wurtzite AlN with Ca on 16.7% of the cation sites and Ti on 16.7% of the cation sites, (0001) film at 0% biaxial strain, one quasi-random Al32Ca8Ti8N48 cell, lowest unconstrained path found for polarization reversal in 48 formula units
functional: PBEsol
remark: not checked against measurements
barrier height for polarization switching: 49.9 meV per formula unit

monoclinic O2Zr (#14), tantalum-on-zirconium substitution, total magnetization (μB): 0 for q = +1, 1 for q = 0
functional: r2SCAN
remark: the host also self-traps holes; such energies were too low in their lab check
vertical luminescence energy for valence-band hole capture, initial defect charge 0: 3.20 eV

β-Si3N4(0001) functionalized with NH2 at 6.0/nm² and NH at 6.0/nm², band of the antisymmetric N-H stretch of NH2 bonded to Si (one mode per cell) at the reacting site after the step N-H* + HfI4 → N-HfI3* + HI, slab model with a cell area of 1.5 nm²
functional: r2SCAN+rVV10
remark: not checked against measurements; the product may have lower forms
absolute IR intensity A per cell (E-field perpendicular to the surface): 1.4 km/mol

Cu-substituted CdTe (F-43m, 6.25% Cu occupancy on the Cd site, 9.0×10²⁰ cm⁻³), periodic doping, neutral charge state, lattice vectors held at pristine r2SCAN+rVV10 values, SOC off
functional: TASK on r2SCAN geometries
remark: the same calculation in HSE06 missed its lab check
computed ΔEg (undoped host, same hole density, jellium background): 0.033 eV
increase in the optical gap ΔEg,opt (undoped host, equal hole density in jellium): 0.394 eV
hole optical effective mass (undoped host, same hole concentration, jellium background): 0.646 m0
bare plasma frequency ωp of the pristine host at equal hole density in a uniform neutralising background: 1.39 eV

an In vacancy with added 3 H near the interface of amorphous HfO2 on amorphous In2O3, 3.0 Å into the amorphous In2O3 from interface 1
functional: HISS
remark: one site in one model; includes a wider rearrangement of the stack; an unsure charge correction; not checked against measurements
E_bind(3 H) referenced to free atoms, positive for binding, at EF = EV of a-In2O3: 19.61 eV
total energy gain from adding 3 free H atoms, with the Fermi level in the middle of the gap of amorphous In2O3: 14.76 eV

SiO2/4H-SiC(1-100), C atom (bonded to 3 Si at 1.79 to 1.81 Å; 2.8 Å from the defect's centre; 0.8 Å into the 4H-SiC from the interface) at C on Si's site (charge -1; spin moment 1 μB; 2.3 Å into the 4H-SiC from the interface) in a stack
functional: r2SCAN ΔSCF on HSE06 geometries
remark: atoms' shifts narrowly missed their lab check; one small model of the interface; the mean of any spin-split line
ΔEB(C 1s) relative to the mean EB inside the 4H-SiC without the defect: -2.20 eV

a-In–Ga–Zn–O with cation ratio In:Ga:Zn = 2:1:3, In atom (bonded to 6 O; 3.97 Å from the defect) at an O vacancy holding one H (charge +1; as H on metal; the missing O was bonded to 2 In and 1 Ga; nearest metals In at 2.1 Å, In at 2.3 Å, Ga at 2.7 Å, Zn at 3.0 Å and Ga at 3.2 Å)
functional: r2SCAN
remark: not checked against measurements; a learned potential made the glass; includes a lasting rearrangement of the glass; without the cell's charged background, about 0.2 eV higher per unit of positive charge; with the core hole its sign may differ
In 1s XPS binding energy shift (initial-state approximation) referenced to the mean of all In sites in the defect-free film: 0.19 eV
initial-state indium 1s core-electron binding energy minus that of the same atom without the defect: 0.05 eV

the reaction HfCp2(NH)* → HfCp2* + NH* on Hf/N-terminated HfN(100)
functional: harmonic transition-state theory on RPBE//rev-vdW-DF2
remark: the barrier may be far too high, as the path may not begin at the reactant's lowest pose
log₁₀(k_−1/s⁻¹), reverse step, per site with θ = 1 for each reacting adsorbate, T = 300 °C: 5.6

SiHCl3* ⟶ SiHCl2* + Cl* on a 10.1 nm⁻² F-precovered, Si-terminated RhSi(011) surface (MnP type, b < a < c), periodic surface cell of 1.58 square nanometres
functional: RPBE//rev-vdW-DF2
remark: the surface itself rearranges; the layer rearranges into a lower form than its reference; the layer has a lower arrangement that the search missed; counts from the reactant's rearranged layer; the top may be too high, as its layer is in a higher form than the reactant's; may include a further rebuilding of the surface; the reactant is unbound in this method, so this means little
activation energy from the adsorbed reactant: 2.68 eV

(010) surface of fluorinated β-Ga2O3, 11.6 F atoms/nm², ligand transfer F* + SiH2Cl2 → Cl* + SiH2FCl, which hands Cl to a top Ga atom (originally bonded to 3 F and 2 O), in-plane supercell area: 1.37 nm2
functional: rev-vdW-DF2//r2SCAN+rVV10
remark: not checked against measurements; the ligand ends on another atom; the surface is metastable, as it has a lower form
reaction energy from the deepest bound state found to the separated products: 0.71 eV

Cu substituting for Si near the interface between SiO2 and Si(001), in the silicon, 3.6 Å away from interface 1
functional: TASK
remark: one site in one model; shallow levels aren't counted
thermodynamically stable charge state with the Fermi level at the Si valence band maximum: 0.00 e
stable charge state with the Fermi level at the conduction band minimum of Si: -1 e

a free-standing (0001) film of 6 cation layers cut from wurtzite (P63mc) ZnO, 2×2 cell, with 3 × (F⁻ added on the positive face and H⁺ added on the negative face) per 36 Å² cell
functional: r2SCAN+rVV10
remark: not checked against measurements
distance between cation planes 1 and 2, counting from the positively polarised side: 2.710 Å
distance between cation planes 2 and 3, counting from the positively polarised side: 2.644 Å
distance between cation planes 3 and 4, counting from the positively polarised side: 2.639 Å
distance between cation planes 4 and 5, counting from the positively polarised side: 2.639 Å
distance between cation planes 5 and 6, counting from the positively polarised side: 2.645 Å